Computed values

[ωB97X-D3(BJ)] gaseous Si(OMe)3(OtBu)⁺, doublet, cation of: (tert-butoxy)trimethoxysilane: Si Hirshfeld charge = 0.60 e, Hirshfeld q(OMe) per ligand = -0.06 e, OtBu Hirshfeld charge = 0.56 e, Hirshfeld spin on Si = 0.02, min. Hirshfeld spin population of one OCH3 group = 0.00, maximum Hirshfeld spin on an individual OCH₃ fragment = 0.01
[DD-RSH-CAM] diamond cubic Si [#227], substitutional Y (remark: not converged with the cell's size; a charge may not be stable; this method missed its lab check): (+/0) defect level above the top of the valence band = 0.36 eV, (+/0) defect level below the bottom of the conduction band = 0.73 eV, (0/-) defect level above the top of the valence band = 0.52 eV, (0/-) defect level below the bottom of the conduction band = 0.56 eV